DFT results

Compound; Space group; Case; Functional; Work function [eV]
Ti₆BN₃(103̄) slab; P2₁/m, monoclinic; -; DFT-r2SCAN; 3.85
Ba₃AgRu₂O₉ (barium silver ruthenium oxide); P6₃/mmc, hexagonal; (101̄2)-oriented surface; DFT-r2SCAN; 3.95
RhIrSb; Pnma; (201) surface; DFT-r2SCAN; 4.58
BaRh₂P₄ (barium rhodium phosphide); I4/mmm, tetragonal; (110)-oriented surface; DFT-r2SCAN; 2.78
La₃SiTe₂(001) slab; I4/mmm, tetragonal; -; r2SCAN+rVV10; 3.21
Pr₃Sm₂Ge₃ (praseodymium samarium germanide); P6₃/mcm, hexagonal; (101̄1)-oriented surface; DFT-PBEsol; 2.91
LaRh₂P₂ (lanthanum rhodium phosphide); P4/nmm, tetragonal; (201)-oriented surface; DFT-r2SCAN; 4.09
FeSb₂ (iron antimonide); I4/mcm, tetragonal; (100)-oriented surface; DFT-r2SCAN; 4.48